Computed values

a slab model of the tetragonal Hf0.5Zr0.5O2 (101) surface (P42/nmc, free-standing, 5 cation layers) (hkl relative to a 3.6 Å × 3.6 Å × 5.2 Å cell, alternating Hf and Zr cation planes, each surface covered with 1 NH3 per 45 Å² cell) was studied in r2SCAN+rVV10 (remark: not checked against measurements; it may have no barrier to the lower form; sensitive to the arrangement of H; only metastable), where its magnitude of the vacuum-level step across the film equals 0.20 eV and its change in ionization potential relative to the bare film (from the bulk VBM, averaged over both surfaces) equals -1.44 eV. a free-standing (001) film of 6 cation layers cut from β (C2/m) Ga2O3 (indexed on a 12.2 × 3.0 × 5.8 Å cell, 2×1 cell, with 5 H2O taken up on each face per 37 Å² cell) was studied in r2SCAN on r2SCAN+rVV10 geometries (remark: not checked against measurements; some molecules are loosely bound and turn easily; sensitive to the arrangement of H), where its magnitude of the vacuum-level step across the film equals 0.00 eV. a vacuum-separated HfO2 (110) slab containing 8 cation planes and constructed from the cubic structure (space group Fm-3m) (H2O coverage of 2 per 36 Å² on each side) was studied in r2SCAN on r2SCAN+rVV10 geometries (remark: not checked against measurements; the film left that phase as it relaxed, and what it became depends on the search; sensitive to the arrangement of H), where its magnitude of the vacuum-level step across the film equals 0.01 eV. an M-phase (P21/c) ZrO2 (-101) film with 8 layers of metal ions and vacuum on both sides (H2O coverage of 5 per 35 Å² on each side) was studied in PBEsol on r2SCAN+rVV10 geometries (remark: not checked against measurements; some molecules are loosely bound and turn easily; sensitive to the arrangement of H), where its magnitude of the vacuum-level step across the film equals 0.00 eV. Within r2SCAN+rVV10, a free-standing (101) film of 6 cation layers cut from rutile (P42/mnm) TiO2 (2×1 cell, with 2 NH3 taken up on each face per 50 Å² cell) (remark: not checked against measurements; sensitive to the arrangement of H) is found to have a magnitude of the vacuum-level step across the film of 0.00 eV and a change in ionization potential relative to the bare film (from the bulk VBM, averaged over both surfaces) of -2.26 eV. c-CeO2(111) (fluorite, Fm-3m, free-standing slab, 5 cation layers) (H2O coverage of 1 per 51 Å² on each side) was studied in PBEsol on r2SCAN+rVV10 geometries (remark: not checked against measurements; sensitive to the arrangement of H), where its magnitude of the vacuum-level step across the film equals 0.01 eV. Within r2SCAN+rVV10, the 6-cation-layer free-standing (10-10) slab of hexagonal wurtzite AlN (P63mc) (cell: 2×1, cell area: 31 Å², H2O uptake: 4 per face per cell) (remark: not checked against measurements; sensitive to the arrangement of H) is found to have a magnitude of the vacuum-level step across the film of 0.00 eV and a change in ionization potential relative to the bare film (from the bulk VBM, averaged over both surfaces) of 0.78 eV. Within r2SCAN+rVV10, the 6-cation-layer free-standing (10-10) slab of hexagonal wurtzite ZnO (P63mc) (2×1 in-plane cell, NH takes the place of 2 of the oxygen atoms per 34 Å² of each surface) (remark: not checked against measurements; unsure, as the film's gap is nearly or fully closed in r2SCAN+rVV10; sensitive to the arrangement of H) is found to have a magnitude of the vacuum-level step across the film of 0.00 eV. Within LDA on r2SCAN+rVV10 geometries, an isolated slab of 6 cation layers cleaved from bulk α-Al2O3 (corundum, R-3c) along the (11-20) plane (planes indexed using lattice constants 4.8, 4.8, 13.0 Å, after adsorption of 2 NH3 on each face of the 36 Å² cell) (remark: not checked against measurements; sensitive to the arrangement of H) is found to have a magnitude of the vacuum-level step across the film of 0.00 eV.